gaseous Mo(allyl)(CO)2⁺, singlet, cation of: (allyl)dicarbonylmolybdenum / ωB97X-D3(BJ) / shortest Mo-C distance (center to ligand): 1.959 Å / longest Mo-C distance (center to ligand): 2.255 Å / C-Mo-C angle: 81 degrees / C-Mo-allyl angle: 98 degrees
gaseous MoCp2(NH2)⁻, singlet, anion of: amidobis(cyclopentadienyl)molybdenum / ωB97X-D3(BJ) / shortest Mo-C distance (center to ligand): 2.215 Å / longest Mo-C distance (center to ligand): 2.339 Å / Mo-N distance: 2.157 Å / Cp-Mo-Cp angle: 147 degrees / smallest Cp-Mo-N angle: 105 degrees / largest Cp-Mo-N angle: 108 degrees
gaseous MoMe5 / PBE0-D3(BJ) / shortest Mo-C distance (centre to ligand): 2.076 Å / longest Mo-C distance (centre to ligand): 2.116 Å / intrinsic atomic orbital charge on the central Mo: 1.22 e / Bader charge on the central Mo: 1.70 e
gaseous MoCpCl2, name: dichloro(cyclopentadienyl)molybdenum / ωB97X-D3(BJ) / shortest Mo-C distance (center to ligand): 2.287 Å / longest Mo-C distance (center to ligand): 2.322 Å / Mo-Cl distance (center to ligand): 2.312 Å / Cl-Mo-Cl angle: 98 degrees / Cl-Mo-Cp angle: 131 degrees